Calculated properties

r²SCAN predicts that Sc₂BC₂ (#139) has a heat of formation of -0.7 eV atom⁻¹. r2SCAN+rVV10 gives SrPd2Ga3 (P6/mmm) a heat of formation of -0.7 eV atom⁻¹. r2SCAN+rVV10 gives K₂SnH₂S₃ (#8) a heat of formation of -0.7 eV atom⁻¹. r²SCAN predicts that Sr₂PbO₃ (#5) has a heat of formation of -2.4 eV atom⁻¹. PBEsol gives Li2RhSn (F-43m) a heat of formation of -0.5 eV atom⁻¹. r²SCAN gives Sc₂CoIn (#123) a heat of formation of -0.5 eV atom⁻¹. r²SCAN gives DyAlO₃ (#194) a heat of formation of -3.5 eV atom⁻¹. In the lab, DyAlO3 (perovskite, Pnma) shows a formation enthalpy of -1794.6 kJ/mol (298 K). r2SCAN+D4 gives beta-AgIO₃ a heat of formation of -0.4 eV atom⁻¹. Experimentally, AgIO3 (Pca21) has a formation enthalpy of -171.1 kJ/mol (298 K). r2SCAN+rVV10 predicts that PbYCuS₃ (#63) has a heat of formation of -1.3 eV atom⁻¹. r²SCAN gives NaZn₃GaO₅ (#1) a heat of formation of -1.8 eV atom⁻¹. r2SCAN+rVV10 gives K₂CuNbSe₄ (#70) a heat of formation of -1.1 eV atom⁻¹. r2SCAN+rVV10 predicts that GaBrF (P21/c) has a heat of formation of -1.7 eV atom⁻¹. optB86b-vdW gives CaYSe4 (P4mm) a heat of formation of -1.5 eV atom⁻¹. r²SCAN gives Tl₂Ni₃S₄ (#69) a heat of formation of -0.5 eV atom⁻¹. r²SCAN predicts that Li4(BH4)Cl3 (Cc) has a heat of formation of -1.2 eV atom⁻¹. r2SCAN+rVV10 predicts that Zn₅Sb₂Br₄ (#150) has a heat of formation of -0.4 eV atom⁻¹. r2SCAN+rVV10 predicts that Ag₃Hg₂Ga₃Se₈ (#3) has a heat of formation of -0.4 eV atom⁻¹. optB86b-vdW gives 3R-NbSe₂ (#160) a heat of formation of -0.9 eV atom⁻¹. r2SCAN+rVV10 gives NaIr₂As₂ (#139) a heat of formation of -0.4 eV atom⁻¹. r²SCAN predicts that LuCuO₂ (#194) has a heat of formation of -2.6 eV atom⁻¹. r2SCAN+rVV10 predicts that Cu3O4 (Pm-3n) has a heat of formation of -0.6 eV atom⁻¹. r2SCAN+D4 predicts that Zr₂TiTe₂ (#139) has a heat of formation of -0.8 eV atom⁻¹. r²SCAN predicts that CuTiSe₂ (#156) has a heat of formation of -0.8 eV atom⁻¹. r²SCAN gives Li₂ZnGe (#194) a heat of formation of -0.4 eV atom⁻¹.